Calculated properties

AuSrSi<sub>3</sub> (#107) by r2SCAN → ρλ product along the least favorable axis 52.6 ×10⁻¹⁶ Ω m²
Sn<sub>2</sub>Pd<sub>9</sub>Fe (#123) by r2SCAN → m(Fe) 3.63 Bohr magnetons
TbZn3 (Pnma) by r2SCAN → V/N 18.0 A^3/atom
SrBaGeSe<sub>4</sub> (#11) by r²SCAN+rVV10 → magnitude of e²qQ/h at the Sr site 24.5 MHz, highest ν<sub>NQR</sub>(Sr) 3.81 MHz, electric field gradient V<sub>zz</sub> at Ge 1.69 ×10²¹ V/m², Ge quadrupolar asymmetry parameter η<sub>Q</sub> 0.19, magnitude of e²qQ/h at the Ge site 8.03 MHz, highest ν<sub>NQR</sub>(Ge) 1.33 MHz
Hf2PbC (P63/mmc) by r2SCAN → ω<sub>p</sub> 5.35 eV, root mean square (RMS) electron velocity on the Fermi surface 7.29 ×10⁵ m/s, product of resistivity and mean free path 13.2 ×10⁻¹⁶ Ω m², plasma frequency along the direction where it is lowest 3.01 eV, largest principal plasma frequency 6.20 eV, ρλ product along the best axis 9.94 ×10⁻¹⁶ Ω m²
SnCdMgO<sub>4</sub> (#74), 119Sn nuclear gamma resonance (NGR) spectrum by r2SCAN → δ<sub>IS</sub> (Sn, rel. to CaSnO<sub>3</sub> or SnO<sub>2</sub>) 0.25 mm/s, Sn quadrupole splitting 1.04 mm/s, electric field gradient V<sub>zz</sub> at Sn -11.6 ×10²¹ V/m², Sn quadrupolar asymmetry parameter η<sub>Q</sub> 0.69
UCu<sub>2</sub>Ba<sub>2</sub>S<sub>5</sub> (#12) by r2SCAN → bulk modulus B<sub>0</sub> 56 GPa
TaS3 (P21/m) by r²SCAN+rVV10 → shear modulus G 33.0 GPa, modulus of elasticity in tension 82.3 GPa, negative ratio of transverse to axial strain 0.25, mass density 6.14 g/cm^3, K 41.9 GPa, universal anisotropy index A^U 5.0 [measured: TaS3 (monoclinic, P21/m): density = 6.2 g/cm³ (X-ray diffraction); TaS3 (orthorhombic, C2221): Young's modulus = 350 GPa (298 K, along chain axis, vibrating reed)]